Calculated properties

monoclinic HfO2 (space group P21/c), Er on Hf's site, charge -1, no free-carrier scattering, 1e20 defects/cm³ | r²SCAN + T-matrix and Boltzmann transport (remark: this method missed its lab check on dopants that give free carriers; the defect's scattering is probably a little low; the host's anharmonic force constants fit less well than usual) | mean phonon-defect scattering rate from the force-constant change alone (1.5 THz) 0.46 ns⁻¹ | mean phonon-defect scattering rate from the force-constant change alone (2 THz) 1.4 ns⁻¹ | mean phonon-defect scattering rate from the force-constant change alone (3 THz) 6.9 ns⁻¹ | mean phonon-defect scattering rate from the force-constant change alone (4 THz) 15 ns⁻¹ | mean phonon-defect scattering rate from the force-constant change alone (6 THz) 23 ns⁻¹ | mean phonon-defect scattering rate from the force-constant change alone (8 THz) 47 ns⁻¹
diamond cubic Si (space group Fd-3m), Se on Si's site, neutral, 1e20 defects/cm³ | HSE06 (partly with r²SCAN force constants) + T-matrix and Boltzmann transport (remark: the same calculation in r2SCAN missed its lab check; rough, as its electronic state depends on the k-points; the force constants are rough) | mean phonon-defect scattering rate from the force-constant change alone (1 THz) 0.36 ns⁻¹ | mean phonon-defect scattering rate from the force-constant change alone (1.5 THz) 2.1 ns⁻¹ | mean phonon-defect scattering rate from the force-constant change alone (2 THz) 8.6 ns⁻¹ | mean phonon-defect scattering rate from the force-constant change alone (3 THz) 120 ns⁻¹ | mean phonon-defect scattering rate from the force-constant change alone (4 THz) 130 ns⁻¹ | mean phonon-defect scattering rate from the force-constant change alone (6 THz) 85 ns⁻¹
ZnInGaO4 (space group R3m), S on O's site, ordered model, (1 Ga + 3 Zn)-coordinated O site, neutral, 1e20 defects/cm³ | PBEsol (partly with r²SCAN force constants) + T-matrix and Boltzmann transport (remark: the same calculation in r2SCAN missed its lab check; the real, disordered material conducts heat much less well) | mean phonon-defect scattering rate from the force-constant change alone (0.5 THz) 0.0042 ns⁻¹
beta-Ga2O3 (space group C2/m), Fe on Ga's site, octahedral Ga site, charge +1, 2 unpaired electrons, no free-carrier scattering, 1e20 defects/cm³ | r²SCAN + T-matrix and Boltzmann transport (remark: this method missed its lab check on dopants that give free carriers; the defect's scattering is probably a little low; leaves out scattering by the defect's spin or reorientation; the change in the bonds probably reaches beyond the atoms calculated; the longest shear waves are probably too slow) | mean phonon-defect scattering rate from the force-constant change alone (1 THz) 0.078 ns⁻¹